Computed values

Q: What does harmonic transition-state theory on r²SCAN+rVV10//rev-vdW-DF2 give for the reaction cyclo[CH2CH2CH2CH2CHCH]* → cyclo[CH2CH2CH2CHCHCH]* + H* on Si-terminated C49-TiSi2(021) (axes a < c < b) (remark: the same calculation in rev-vdW-DF2 missed its lab check on barriers)?
A: The lg(k_fwd/s⁻¹) at 200 °C is 2.8, the lg(k_fwd/s⁻¹) at 300 °C is 4.7, the lg(k_fwd/s⁻¹) at 400 °C is 6.1 and the log10 γ at 300 °C, γ = reaction probability per gas-surface collision is -1.6.

Q: What does LAK on r²SCAN geometries give for an O atom (bonded to 2 Ga and 1 Zn; 3.84 Å from the defect) at interstitial H (charge +1; as a hydroxyl; nearest metals Ga at 2.5 Å, Zn at 2.7 Å, In at 2.9 Å, Ga at 3.0 Å and In at 3.0 Å) in low-density a-InGaZnO₄ (ρ = 5.24 g/cm³) (remark: such values missed their lab check; a learned potential made the glass)?
A: The ¹⁷O quadrupole coupling constant (C_Q) is 5.34 MHz.